First-principles data

| compound | symmetry | case | method | remark | result |
|---|---|---|---|---|---|
| Al vacancy on Al-terminated L10 TiAl(001) | - | most stable termination, unreconstructed | RPBE + transition-state theory with r²SCAN vibrations | the same calculation in r2SCAN missed its lab check on pure metals' adatoms | log10 of the single-defect diffusivity in cm² s⁻¹ at 300 °C -6.5; log10 of the surface mass-transport diffusivity δD (cm³/s) at 100 °C, stoichiometric crystal -26.1; log10 of the surface mass-transport diffusivity δD (cm³/s) at 300 °C, stoichiometric crystal -19.8; log10 of the surface mass-transport diffusivity δD (cm³/s) at 400 °C, stoichiometric crystal -18.1 |
| trigonal Ni₂Al₃ | P3̄m1 | Al vacancy | RPBE + transition-state theory with r²SCAN vibrations | the same calculation in r2SCAN missed its lab check on diffusion in compounds | log10 of the defect diffusivity in the basal plane in cm²/s at 300 °C -7.5 |
| Pt vacancy on Al-terminated fluorite PtAl2(111) | - | most stable termination, unreconstructed | RPBE + transition-state theory with r²SCAN vibrations | the same calculation in r2SCAN missed its lab check on pure metals' adatoms | log10 of the single-defect diffusivity in cm² s⁻¹ at 300 °C -18.4; log10 of the surface mass-transport diffusivity δD (cm³/s) at 100 °C, stoichiometric crystal -54.2; log10 of the surface mass-transport diffusivity δD (cm³/s) at 300 °C, stoichiometric crystal -38.1; log10 of the surface mass-transport diffusivity δD (cm³/s) at 400 °C, stoichiometric crystal -33.7 |
| orthorhombic ZrSi₂ (zirconium disilicide) | Cmcm | Zr–Si vacancy pair | RPBE + transition-state theory with r²SCAN vibrations | the same calculation in r2SCAN missed its lab check on diffusion in compounds; a lower path may exist | base-10 logarithm of the a-axis defect diffusivity in cm²/s at 300 °C -20.0 |
| monoclinic CuAl | C2/m | Al_Cu-V_Cu pair, β = 125° | PBEsol + transition-state theory with r²SCAN vibrations | the same calculation in r2SCAN missed its lab check on diffusion in compounds; a lower path may exist | base-10 logarithm of the a-axis defect diffusivity in cm²/s at 300 °C -14.5 |
| orthorhombic HfAl | Cmcm | Hf_Al-V_Al pair | PBEsol + transition-state theory with r²SCAN vibrations | the same calculation in r2SCAN missed its lab check on diffusion in compounds | base-10 logarithm of the a-axis defect diffusivity in cm²/s at 300 °C -13.6 |
| the Zr adatom on Al-terminated D023 Al3Zr(001) | - | ideal cut, lowest-energy termination | r²SCAN + transition-state theory with r²SCAN vibrations | this method missed its lab check on pure metals' adatoms; its lowest form is Zr on Al's site plus Al adatom; uses lower magnetic states in which it wasn't relaxed; this ideal face wouldn't be stable in equilibrium | log10 of the single-defect diffusivity in cm² s⁻¹ at 300 °C -20.7; log10 of the surface mass-transport diffusivity δD (cm³/s) at 100 °C, stoichiometric crystal -50.5; log10 of the surface mass-transport diffusivity δD (cm³/s) at 300 °C, stoichiometric crystal -36.4; log10 of the surface mass-transport diffusivity δD (cm³/s) at 400 °C, stoichiometric crystal -32.5 |
| cubic Al₃Li | Pm3̄m | Al_Li-V_Li pair | PBEsol + transition-state theory with r²SCAN vibrations | the same calculation in r2SCAN missed its lab check on diffusion in compounds | base-10 logarithm of the defect diffusivity in cm²/s at 300 °C -11.6 |
| Al vacancy on the Al-terminated (101) surface of I4/mmm Al₄Ca | - | most stable termination, unreconstructed | r²SCAN + transition-state theory with r²SCAN vibrations | this method missed its lab check on pure metals' adatoms; the barrier is too low for transition-state theory; this ideal face wouldn't be stable in equilibrium | log₁₀(D∥ / cm² s⁻¹) of the defect at 300 °C, parallel to [010] -2.6; log10 [δ_sD_s (cm³/s)] along [010], 100 °C, stoichiometric compound -14.9; log10 [δ_sD_s (cm³/s)] along [010], 300 °C, stoichiometric compound -12.7; log10 [δ_sD_s (cm³/s)] along [010], 400 °C, stoichiometric compound -12.1 |
| orthorhombic CaSi (calcium monosilicide) | Cmcm | Si vacancy | RPBE + transition-state theory with r²SCAN vibrations | the same calculation in r2SCAN missed its lab check on diffusion in compounds | lg D of the migrating defect in the [001] direction (c axis), D in cm² s⁻¹, 300 °C -8.0 |
| tetragonal LaSi₂ (lanthanum disilicide) | I4₁/amd | La–Si vacancy pair | RPBE + transition-state theory with r²SCAN vibrations | the same calculation in r2SCAN missed its lab check on diffusion in compounds; a lower path may exist | lg D of the migrating defect in the [001] direction (c axis), D in cm² s⁻¹, 300 °C -17.0 |
| orthorhombic ZrSi (zirconium monosilicide) | Cmcm | Si interstitial | PBEsol + transition-state theory with r²SCAN vibrations | the same calculation in r2SCAN missed its lab check on diffusion in compounds | base-10 logarithm of the a-axis defect diffusivity in cm²/s at 300 °C -14.6 |
| the Sc vacancy on Sc/Si-terminated CrB-type ScSi(010) | - | ideal cut, lowest-energy termination | r²SCAN + transition-state theory with r²SCAN vibrations | this method missed its lab check on pure metals' adatoms; uses lower magnetic states in which it wasn't relaxed | log₁₀(D∥ / cm² s⁻¹) of the defect at 300 °C, parallel to [001] -27.7; log10 [δ_sD_s (cm³/s)] along [001], 100 °C, stoichiometric compound -57.6; log10 [δ_sD_s (cm³/s)] along [001], 300 °C, stoichiometric compound -40.7; log10 [δ_sD_s (cm³/s)] along [001], 400 °C, stoichiometric compound -36.0 |
| nickel vacancy defect at the (101)-oriented surface of MnP-type NiSi terminated by silicon atoms | - | topmost atoms moved to the most favorable positions found, as-cut periodicity retained | PBEsol + transition-state theory with r²SCAN vibrations | the same calculation in r2SCAN missed its lab check on pure metals' adatoms; a lower path may exist; may depend on the cell's size; this form of the face wouldn't be stable in equilibrium | log10 of the single-defect diffusivity transverse to [010] in cm² s⁻¹ at 300 °C -20.8 |
| adatom of aluminum on the Al–Rh-terminated (211) facet of RhAl in the CsCl structure | - | ideal bulk-truncated surface | r²SCAN + transition-state theory with r²SCAN vibrations | this method missed its lab check on pure metals' adatoms; this ideal face wouldn't be stable in equilibrium | log₁₀(D∥ / cm² s⁻¹) of the defect at 300 °C, parallel to [011̄] -13.8 |
| Mo3Si | Pm-3n | Si vacancy | r²SCAN + transition-state theory with r²SCAN vibrations | this method missed its lab check on diffusion in compounds; an unusually large prefactor, for which the harmonic approximation is untested | base-10 logarithm of the defect diffusivity in cm²/s at 300 °C -38.7 |